Simulation summary

B2GP-PLYP-D3(BJ)//ωB97X-D3(BJ) run on gas-phase dissociative electron attachment e⁻ + Co(NH2)(chd) → Co(chd)⁻ + NH2, chd: 1,3-cyclohexadiene (remark: not checked against measurements; a ground state's spin is unsure; spin-contaminated) finished: thermodynamic threshold energy at 0 K = 2.87 eV
B2GP-PLYP-D3(BJ)//ωB97X-D3(BJ) run on gaseous RuBr(CO)4, name: bromotetracarbonylruthenium (remark: not checked against measurements) finished: vertical ionization potential = 7.90 eV, adiabatic ionization energy = 7.62 eV, vertical electron affinity (VEA) = 2.49 eV, adiabatic electron affinity Eea = 3.07 eV, E(neutral) − E(anion) at the anion's equilibrium geometry = 4.06 eV
r2SCAN+rVV10//rev-vdW-DF2 run on the reaction MoO2I* → MoO2* + I* on Si-terminated Mo3Si(110) (remark: this method puts whole depositions too far uphill) finished: ΔrE for separately adsorbed species = 0.06 eV
HSE06 (partly with r2SCAN force constants) + T-matrix and Boltzmann transport run on rhombohedral ZnInGaO4 (space group R3m, rhombohedral), Ge_Ga center, orientationally averaged, ordered configuration, 1×10²⁰ cm⁻³ defects in the +1 charge state, without scattering by free carriers (remark: the same calculation in r2SCAN missed its lab check on dopants that give free carriers; the real, disordered material conducts heat much less well) finished: phonon thermal conductivity at 300 K with the defect's mass mismatch but unchanged force constants = 25.4 W/(m K)
r2SCAN+rVV10 run on Y-doped tetragonal (P42/nmc) HfO2 with Y on 6.25% of cation sites and compensating vacancies on 1.56% of O sites, in-plane cell vectors of the polar phase's (001) plane scaled by 0% biaxial strain, own orientation of lowest energy, one special quasi-random Hf30Y2O63 cell (remark: the tetragonal cell is distorted, and is tetragonal only on average) finished: mean Bader net atomic charge on yttrium = 2.26 e, mean Bader net atomic charge on hafnium = 2.73 e, mean Bader net atomic charge on oxygen = -1.37 e
HSE run on alpha-quartz SiO2 (space group P3221), Ga on Si's site next to interstitial H, charge +1, spin 1/2, about C1 symmetry, nucleus: Si with 4 O at 1.58 to 1.70 Å, 1.7 Å from the atom with the most spin (remark: HSE06, which gave the structure, may spread the hole too far) finished: net spin within the atom's Voronoi cell = -0.015 electrons, s-projected spin magnetization within the atom's PAW sphere = -0.004 electrons, site-projected net spin of p character (PAW sphere) = -0.010 electrons, Nd↑ − Nd↓ in the atom's PAW sphere = -0.005 electrons
r2SCAN with HSE06 band edges run on m-HfO2, In_Hf center (remark: this method missed its lab check) finished: highest thermodynamically stable charge state = 1 e, q_min (lowest stable charge state) = -1 e
optB88-vdW//rev-vdW-DF2 run on the reaction SiHOCH(CH2N(CH3)2)(CH3)* → SiOCH(CH2N(CH3)2)(CH3)* + H* on Ni/Si-terminated NiSi(111) (remark: not checked against measurements; the surface itself rearranges) finished: ΔrE for separately adsorbed species = -1.05 eV
r²SCAN run on amorphous In-Ga-Zn-O (In:Ga:Zn = 3:2:1), 12 O atoms (those within 4 Å of the defect) at interstitial H (charge -1; as H on metal; nearest metals Zn at 1.8 Å, In at 1.9 Å, Ga at 2.9 Å, Zn at 3.1 Å and In at 3.1 Å) (remark: not checked against measurements; a learned potential made the glass; usually not the lowest form at this charge; without the cell's charged background, about 0.2 eV higher per unit of positive charge) finished: initial-state ⟨EB(defect) − EB(no defect)⟩ for the O 1s level of the same atoms = -0.15 eV
HSE06 (relaxed in HSE06) run on interstitial O in a non-crystalline In-Ga-Zn mixed oxide (In:Ga:Zn = 1:1:2 by moles of metal), at a site where it rests at charge 0 as a peroxide ion, with O bonded to Ga at 2.13 Å, Zn at 2.16 Å, In at 2.22 Å, and O bonded to Ga at 1.91 Å, Zn at 2.10 Å, Zn at 2.11 Å, Fermi level at the conduction band minimum, against ½O2 (remark: a learned potential made the glass; not checked against measurements, and a related check on crystals missed; one site in one model; includes a lasting rearrangement of the glass) finished: defect formation energy, q = -2 = -0.62 eV
HSE run on diamond cubic Si (space group Fd-3m, cubic), Si_i center, charge +1, spin 1/2, about C3v symmetry, nucleus: Si with 4 Si at 2.38 to 2.39 Å, 2.79 Å from the atom with the most spin (remark: this charge is never the stable one; the isotropic part lacks core polarization) finished: isotropic ²⁹Si hyperfine parameter A_iso = -92.0 MHz, anisotropic ²⁹Si hyperfine constant b (A∥ = a + 2b) = 0.45 MHz
r2SCAN+rVV10 run on HfCl4 on fluorinated alpha-Al2O3(0001) with 15.3 bridge-bonded F per nm², non-dissociative adsorption, θ = 0.73 nm⁻² finished: shortest nonbonded Hf···F distance between adsorbate Hf and surface F = 3.93 Å, largest change in Hf-Cl bond length on adsorption = 0.002 Å
a collision-limit estimate on ωB97M(2)//PBE0-D3(BJ) run on gas-phase reaction Cd(NEt2)2 → Cd(NEt2) + NEt2 (remark: not checked against measurements) finished: log10(k∞,max/s⁻¹) at 200 °C = -6.9, log10(k∞,max/s⁻¹) at 300 °C = -2.2, log10(k∞,max/s⁻¹) at 400 °C = 1.2
r2SCAN on HSE06 geometries run on wurtzite GaN, nearest-neighbor B_Ga–B_Ga pair, charge +1, spin 1/2, about C1 symmetry, nucleus: Ga with 4 N at 1.91 to 2.01 Å, 2.01 Å from the atom with the most spin finished: ⁶⁹Ga nuclear quadrupole coupling eQV_zz/h = 17.4 MHz, net spin within the atom's Voronoi cell = -0.006 electrons
r2SCAN molecular dynamics run on clean (100) surface of tungsten, one impact of a neutral 15 eV He atom, projectile launched perpendicular to the surface, aimed to miss one top-layer tungsten atom by 1.86 Å and another by 1.99 Å, 0 K target, depths taken from the highest host atom, negative above it (remark: one trajectory, not a mean) finished: instantaneous slab kinetic energy (t = 17.4 fs) = 0.29 eV, instantaneous slab kinetic energy (t = 20.8 fs) = 0.49 eV, instantaneous slab kinetic energy (t = 22.8 fs) = 0.75 eV, instantaneous slab kinetic energy (t = 30.5 fs) = 1.97 eV, instantaneous slab kinetic energy (t = 41.7 fs) = 2.69 eV, instantaneous slab kinetic energy (t = 50.5 fs) = 1.97 eV
r²SCAN run on amorphous Ga-Zn oxide (Ga:Zn = 5:1), Ga atom (with a share of the trapped electrons; neighbours O at 1.85 and 1.92 Å; H at 1.63 Å; nearest metal Ga at 2.48 Å; 1.35 Å from the defect) at an O vacancy holding one H (charge -1; as H on metal; the missing O was bonded to 3 Ga; nearest metals Ga at 1.3 Å, Ga at 2.0 Å, Ga at 2.4 Å, Ga at 3.0 Å and Ga at 3.5 Å) (remark: a learned potential made the glass; metals trap two of the electrons, and in HSE06 such forms are almost never as stable as charge +1) finished: change in s-orbital occupation in the atomic sphere relative to the same atom in the defect-free structure = 0.09